Calculated properties

| Compound | Space group | System | Functional | Remark | top zone-centre optical mode [cm-1] |
|---|---|---|---|---|---|
| Ag5Au3 | P2/m | - | DFT (PBEsol) | without LO-TO splitting | 168 |
| SnZnSeTe | Cc | - | PET-OMAD-S (machine-learned potential) | without LO-TO splitting | 203 |
| CaRhP | P42/mmc | - | SevenNet-l3i5 (machine-learned potential) | without LO-TO splitting | 447 |
| V2Ti4C3N3 | P3m1 | - | DFT (PBEsol) | without LO-TO splitting | 687 |
| monoclinic C2H2Cl4 | P21/c, #14 | at 1.5 GPa | rVV10 | without LO-TO splitting | 3036 |
| tetragonal Pt3PdIn2 | P4/mmm, #123 | - | PET-MAD-S 1.6 (machine-learned potential) | without LO-TO splitting | 171 |
| tetragonal CaPtN | P42/mmc, #131 | - | SevenNet-l3i5 (machine-learned potential) | without LO-TO splitting | 831 |
| orthorhombic Au4In | Imma, #74 | - | DFT (PBEsol) | without LO-TO splitting | 157 |
| tetragonal Ni4PdAl3 | P4/mmm, #123 | - | PET-OMat-S (machine-learned potential) | without LO-TO splitting | 405 |
| tetragonal BaCa2InO4F | I4/mcm, #140 | - | SevenNet-0 (machine-learned potential) | without LO-TO splitting | 607 |
| Ba2CdH6 | I4/mmm | - | SevenNet-l3i5 (machine-learned potential) | without LO-TO splitting | 1107 |
| monoclinic Pb2BeSnTe4 | P2/m, #10 | - | SevenNet-l3i5 (machine-learned potential) | without LO-TO splitting | 126 |
| Ta5Rh | Cmmm | - | PET-OMAD-S (machine-learned potential) | without LO-TO splitting | 190 |
| C18H10Cl2As2O4 | P21/c | - | r2SCAN+D3(BJ) | without LO-TO splitting | 3423 |
| monoclinic TeAsBr | C2/m, #12 | - | PET-OMat-S+D3(BJ) (machine-learned potential) | without LO-TO splitting | 219 |
| trigonal Ru5Pd2Si2Ge2 | P3m1, #156 | - | PET-OMat-S (machine-learned potential) | without LO-TO splitting | 338 |